DFT results

LiBa4Ru3O12 [Im-3m], neutral O vacancy (next to 1 Li and 1 Ru), 40-atom cell | r2SCAN (remark: not the ground state; doubtful: the cells may be in different spin or electronic states, so their differences needn't come from the stated change) | near-Fermi-level density of states (DOS, window half-width ≈ 0.4 eV) 0.476 states/eV per atom | spin polarisation near the Fermi level 33.82 % | net magnetic moment of the simulation cell (spin only) 8.932 μB | maximum local spin moment 1.125 μB
Hf5TiC2N4 [P-3m1] | r2SCAN | near-Fermi-level density of states (DOS, window half-width ≈ 0.4 eV) 0.251 states/eV per atom
tetragonal rutile vanadium dioxide | PBEsol | near-Fermi-level density of states (DOS, window half-width ≈ 0.4 eV) 0.548 states/eV per atom | spin polarisation near the Fermi level 69.06 % | maximum local spin moment 1.015 μB
Sr3ScIn12 [P4/mmm], neutral strontium vacancy defect (site 1 of 2), supercell of 32 atoms | HISS | near-Fermi-level density of states (DOS, window half-width ≈ 0.4 eV) 0.432 states/eV per atom
ScHf6N8 [Fm-3m], neutral interstitial boron, supercell of 60 atoms | WC (remark: doubtful) | near-Fermi-level density of states (DOS, window half-width ≈ 0.4 eV) 0.180 states/eV per atom
Y3GaO [Cmcm] | r2SCAN+rVV10 | near-Fermi-level density of states (DOS, window half-width ≈ 0.4 eV) 0.671 states/eV per atom
Y2Pt3PdGa4 [P-4m2], neutral Pt vacancy (4-fold site), 30-atom cell | r2SCAN | near-Fermi-level density of states (DOS, window half-width ≈ 0.4 eV) 0.527 states/eV per atom
famatinite (Cu3SbS4) | v2-sregTM | near-Fermi-level density of states (DOS, window half-width ≈ 0.4 eV) 0.310 states/eV per atom